DFT results

compound; case; method; remark; midgap formation energy [eV]; thermodynamically stable charge state at E_F = E_VBM + E_g/2 [e]
α-gallium oxide; interstitial Pd atom (Pd_{i}), chemical potentials referenced to the elemental phases; rev-vdW-DF2 with HSE06 band edges; "a lower state may be missing; not checked against measurements"; 4.71; 2
monoclinic arsenic telluride; substitutional Ca impurity at the As site (CaAs), 4i lattice site bonded to 3 Te, mean bond length 2.67 Å, formation energies referenced to the elements in their standard phases; rev-vdW-DF2 with HSE06 band edges; not checked against measurements; -2.65; -1